formula, symmetry, case, method, remark, result
trigonal SrCu2GeS4, "P3_221, no. 154", "germanium-on-copper antisite defect, at the chemical potential limit most favorable to the defect", r²SCAN with HSE06 band edges, -, formation energy with Fermi level at valence band top (charge +3) 0.56 eV; formation energy with Fermi level at valence band top (charge +1) 0.32 eV; formation energy with Fermi level at valence band top (charge 0) 2.05 eV; formation energy with Fermi level at valence band top (charge -2) 5.26 eV; formation energy with Fermi level at valence band top (charge -3) 7.90 eV
CuGaTe0.5Se1.5, I-42d, random alloy, HSE06 hybrid DFT, -, calculated band gap 1.24 eV
rhombohedral Al4B6O15, "R3, no. 146", "boron interstitial, at the chemical potential limit most favorable to the defect", r²SCAN with HSE06 band edges, further charges may be stable, formation energy with Fermi level at valence band top (charge 0) 3.69 eV; formation energy with Fermi level at valence band top (charge -1) 8.50 eV; formation energy with Fermi level at valence band top (charge -2) 15.58 eV; formation energy with Fermi level at valence band top (charge -3) 22.50 eV
6H-perovskite Ba3YIr2O9, -, -, r2SCAN meta-GGA, -, formation energy -2.37 eV per atom
NiAs-type scandium monotelluride, -, "(10-10) slab, top layer Te, then 2 Sc", r²SCAN+rVV10, -, tensile surface stress averaged over directions 0.9 N/m
orthorhombic magnesium telluromolybdate, "P2_12_12, no. 18", thulium substitutional on tellurium, HSE06 hybrid DFT, 4f levels left out, transition level above valence band (+1/-1) 1.37 eV; transition level below conduction band (+1/-1) 2.82 eV
NbV2S6, C2/m, -, r²SCAN+rVV10, -, calculated layer band gap 0.00 eV
bixbyite indium(III) oxide, -, "lanthanum substitutional on indium, on the 24d position, fractional coordinates 0.28, 0, 0.25", r²SCAN with HSE06 band edges, -, unpaired electrons (charge +1) 1; unpaired electrons (charge 0) 0.00